Relaxed structures from a DFT study of C2H2 adsorbed on Si-terminated ZrSi2(021) (axes c < a < b)

They can include metastable forms and reference structures, such as a clean host or a free molecule. Learned potentials proposed many of the starting structures, and made any amorphous part.

A slab (C2H2Si36Zr18), relaxed in rev-vdW-DF2 with the first 30 atoms held:
58
Lattice="9.9472 0 0 -3.7619 9.2084 0 0 0 25" pbc="T T F"
Si 2.498 0.55 6
Si 4.559 3.619 6
Si 6.621 6.689 6
Si 7.399 1.712 6.352
Si -0.487 4.781 6.352
Si 1.575 7.851 6.352
Zr 9.669 0.187 7.045
Zr 1.783 3.256 7.045
Zr 3.845 6.326 7.045
Zr 4.782 1.242 7.301
Zr 6.844 4.311 7.301
Zr -1.041 7.381 7.301
Si -0.833 2.787 7.994
Si 1.229 5.856 7.994
Si 3.291 8.926 7.994
Si 2.007 0.879 8.345
Si 4.068 3.949 8.345
Si 6.13 7.018 8.345
Si 5.917 2.707 9.291
Si -1.969 5.777 9.291
Si 0.093 8.846 9.291
Si 8.756 0.8 9.642
Si 0.871 3.869 9.642
Si 2.932 6.939 9.642
Zr 3.141 2.345 10.335
Zr 5.202 5.414 10.335
Zr -2.683 8.484 10.335
Zr 6.14 0.33 10.591
Zr 8.202 3.4 10.591
Zr 0.316 6.469 10.591
Si 0.513 1.878 11.294
Si 2.579 4.953 11.293
Si 4.629 8.026 11.292
Si -2.48 6.12 11.647
Si 5.395 3.048 11.663
Si -0.42 9.2 11.662
Si 7.209 1.838 12.597
Si -0.648 4.89 12.569
Si 1.387 7.979 12.597
Si 2.243 2.947 12.954
Si 4.335 6.083 12.985
Si -3.63 9.034 12.984
Zr 6.615 4.493 13.618
Zr -1.296 7.525 13.619
Zr 4.543 1.402 13.702
Zr -0.417 2.503 13.837
Zr 1.649 5.579 13.837
Zr 3.698 8.652 13.874
Si 1.861 1.055 14.487
Si 3.851 4.017 14.486
Si 5.922 7.158 14.564
Si 7.029 2.005 14.94
Si -0.859 5.031 14.892
Si 1.164 8.082 14.941
C 3.084 1.552 15.841
C 3.854 2.698 15.841
H 3.201 0.842 16.671
H 4.556 2.857 16.67

A slab (C2H2Si36Zr18), relaxed in rev-vdW-DF2 with the first 30 atoms held:
58
Lattice="9.9472 0 0 -3.7619 9.2084 0 0 0 25" pbc="T T F"
Si 2.498 0.55 6
Si 4.559 3.619 6
Si 6.621 6.689 6
Si 7.399 1.712 6.352
Si -0.487 4.781 6.352
Si 1.575 7.851 6.352
Zr 9.669 0.187 7.045
Zr 1.783 3.256 7.045
Zr 3.845 6.326 7.045
Zr 4.782 1.242 7.301
Zr 6.844 4.311 7.301
Zr -1.041 7.381 7.301
Si -0.833 2.787 7.994
Si 1.229 5.856 7.994
Si 3.291 8.926 7.994
Si 2.007 0.879 8.345
Si 4.068 3.949 8.345
Si 6.13 7.018 8.345
Si 5.917 2.707 9.291
Si -1.969 5.777 9.291
Si 0.093 8.846 9.291
Si 8.756 0.8 9.642
Si 0.871 3.869 9.642
Si 2.932 6.939 9.642
Zr 3.141 2.345 10.335
Zr 5.202 5.414 10.335
Zr -2.683 8.484 10.335
Zr 6.14 0.33 10.591
Zr 8.202 3.4 10.591
Zr 0.316 6.469 10.591
Si 0.524 1.867 11.31
Si 2.564 4.951 11.281
Si 4.634 8.026 11.289
Si 5.423 3.061 11.641
Si -2.482 6.109 11.648
Si -0.433 9.187 11.657
Si 7.264 1.826 12.575
Si -0.658 4.885 12.589
Si 1.359 7.977 12.649
Si 2.291 3.005 12.962
Si 4.297 6.001 12.977
Si -3.582 9.077 13.016
Zr 4.585 1.458 13.554
Zr 6.612 4.47 13.64
Zr -1.303 7.516 13.661
Zr -0.375 2.483 13.869
Zr 1.666 5.566 13.858
Zr 3.696 8.634 13.903
Si 1.911 0.958 14.5
Si 3.882 4.078 14.524
Si 5.875 7.11 14.507
Si 7.04 1.983 14.903
Si -0.858 5.016 14.926
Si 1.166 8.182 15.049
C -1.631 8.839 15.825
C -0.468 8.101 16.008
H -2.482 8.615 16.484
H -0.458 7.358 16.818

A slab (C2H2Si36Zr18), relaxed in rev-vdW-DF2 with the first 30 atoms held:
58
Lattice="9.9472 0 0 -3.7619 9.2084 0 0 0 25" pbc="T T F"
Si 2.498 0.55 6
Si 4.559 3.619 6
Si 6.621 6.689 6
Si 7.399 1.712 6.352
Si -0.487 4.781 6.352
Si 1.575 7.851 6.352
Zr 9.669 0.187 7.045
Zr 1.783 3.256 7.045
Zr 3.845 6.326 7.045
Zr 4.782 1.242 7.301
Zr 6.844 4.311 7.301
Zr -1.041 7.381 7.301
Si -0.833 2.787 7.994
Si 1.229 5.856 7.994
Si 3.291 8.926 7.994
Si 2.007 0.879 8.345
Si 4.068 3.949 8.345
Si 6.13 7.018 8.345
Si 5.917 2.707 9.291
Si -1.969 5.777 9.291
Si 0.093 8.846 9.291
Si 8.756 0.8 9.642
Si 0.871 3.869 9.642
Si 2.932 6.939 9.642
Zr 3.141 2.345 10.335
Zr 5.202 5.414 10.335
Zr -2.683 8.484 10.335
Zr 6.14 0.33 10.591
Zr 8.202 3.4 10.591
Zr 0.316 6.469 10.591
Si 0.517 1.9 11.273
Si 2.565 4.959 11.292
Si 4.622 8.011 11.273
Si -2.462 6.092 11.637
Si -0.386 9.183 11.637
Si 5.394 3.058 11.669
Si 7.212 1.837 12.603
Si -0.644 4.859 12.589
Si 1.443 7.967 12.589
Si -3.569 9.079 12.799
Si 2.236 2.93 13.09
Si 4.318 6.03 13.09
Zr -1.207 7.492 13.549
Zr 4.542 1.392 13.669
Zr 6.614 4.477 13.669
Zr -0.435 2.431 13.863
Zr 1.665 5.563 13.877
Zr 3.77 8.692 13.863
Si 1.808 0.813 14.464
Si 6.116 7.228 14.465
Si 3.873 4.08 14.57
Si 6.926 2.03 14.93
Si -0.863 5.005 14.928
Si 1.226 8.115 14.928
C 0.368 0.616 15.674
C 5.755 8.636 15.674
H 0.205 1.306 16.517
H 5.053 8.528 16.517
